Computed values

With r2SCAN, we obtain for La3OsSi2 (Pnma) a B<sub>0</sub> of 59 GPa. Calculations on B (Pnnm) with r2SCAN with the gap of HSE06, with independent particles yield an optical constant k of the film at 365 nm of 0.88 and a Re(ñ) of the film at 365 nm of 3.21. Calculations on Fe<sub>2</sub>V<sub>4</sub>O<sub>13</sub> (P2<sub>1</sub>/c, no. 14) with r2SCAN+U yield a net magnetization of 0.00 Bohr magnetons per atom. With r2SCAN, we obtain for Ni4Zn3Ge (I4/mmm) a ρ of 8.93 g cm⁻³, an energy above the convex hull of competing phases of 17 meV/atom, an E<sub>coh</sub> per atom of 3.60 eV atom⁻¹ and a N(E<sub>F</sub>) of 0.57 per eV per atom. Calculations on GeAsTe<sub>2</sub> (P4/mmm, no. 123) with r2SCAN+rVV10 yield a ΔE<sub>f</sub> of 0.07 eV atom⁻¹. Calculations on LaCu<sub>4</sub>GeP<sub>2</sub> (P4/nmm, no. 129) with r2SCAN+rVV10 yield a ρ of 7.03 g cm⁻³, an energy above the convex hull of competing phases of 50 meV/atom, an E<sub>coh</sub> per atom of 4.47 eV atom⁻¹ and a N(E<sub>F</sub>) of 0.27 per eV per atom. With r2SCAN with spin-orbit coupling, we obtain for kesterite-type Cu<sub>2</sub>ZnSiTe<sub>4</sub> a r2SCAN overall share of valence-band-edge spins along a single axis of 50 %, a CBM spin splitting (r2SCAN) of 0.000 meV, a r2SCAN k-linear spin-splitting coefficient at the CBM of 0.26 eV Å, a proportion of Rashba-type spin texture at the CB edge calculated with r²SCAN of 45 %, a fraction of the CBM spin texture along a single axis (r2SCAN) of 69 % and an overall proportion of CBM spin polarization along one axis from r2SCAN of 35 %. With r2SCAN, we obtain for CuSbAs<sub>2</sub> (I-42d, no. 122) a B<sub>0</sub> of 67 GPa. Calculations on ordered Sc<sub>0.5</sub>In<sub>0.5</sub>N (Pna2<sub>1</sub>, no. 33) with a thermal average over PBEsol's bands (fitted to HSE06's) yield a HSE06 conductivity effective mass of electrons of 0.468 m_e. Calculations on Pd<sub>5</sub>P (C2/m, no. 12) with r2SCAN yield a phonon-limited resistivity at 300 K along the most conductive direction (r2SCAN, with any spin-orbit correction) of 17.07 uOhm cm. Calculations on zircon-type HoCrO<sub>4</sub> with HSE06 with independent particles, at long wavelengths yield a long-wavelength birefringence in the independent-particle approximation with HSE06 bands of 0.188 and an independent-particle refractive index n(λ → ∞) from the HSE06 band structure of 2.09. With r2SCAN, we obtain for Y3ZrPd12 (P4/mmm) a B<sub>0</sub> of 148 GPa.